First-principles data

## Ra2YMoO6 (Fm-3m), neutral H interstitial, 30-atom cell
r²SCAN results
remark: doubtful: the cell's symmetry or starting geometry may have kept it from a lower structure
maximum host-atom displacement: 0.208 angstrom

## HfTiNi2Si8 (P1, no. 1), point defect V(Si)^0 (site 1 of 8), supercell size: 36 atoms
r²SCAN results
maximum host-atom displacement: 2.427 angstrom

## Cs3PdH5 (P4/mbm), neutral He interstitial, 36-atom cell
r²SCAN results
maximum host-atom displacement: 0.340 angstrom

## V2W (I4/mmm, no. 139), point defect O(i)^0, supercell size: 27 atoms
r²SCAN results
maximum host-atom displacement: 0.345 angstrom

## CsMg2Zn2As3 (P-4m2, no. 115), point defect Ar(i)^0, supercell size: 32 atoms
r²SCAN results
maximum host-atom displacement: 1.149 angstrom

## Pd3Au12In (P4/mmm, no. 123), point defect Au(i)^0, supercell size: 32 atoms
r²SCAN results
maximum host-atom displacement: 1.457 angstrom

## PtPd3In4 (R3, no. 146), point defect Pd(i)^0, supercell size: 32 atoms
r²SCAN results
maximum host-atom displacement: 0.403 angstrom

## HfCoSi (P4/nmm), neutral Si interstitial, 24-atom cell
r²SCAN results
maximum host-atom displacement: 0.283 angstrom

## Hf2Mo2C3 (P-1, no. 2), point defect Hf(i)^0, supercell size: 35 atoms
r²SCAN results
maximum host-atom displacement: 0.444 angstrom

## LuCoH3 (Cmcm, no. 63), point defect V(H)^0 (4-fold site), supercell size: 30 atoms
r²SCAN results
maximum host-atom displacement: 0.087 angstrom

## Rb2NaVF6 (Fm-3m), neutral F vacancy, 30-atom cell
PBEsol results
maximum host-atom displacement: 0.162 angstrom

## Au4In7Bi (P-43m, no. 215), point defect Au(i)^0, supercell size: 24 atoms
r²SCAN results
maximum host-atom displacement: 0.181 angstrom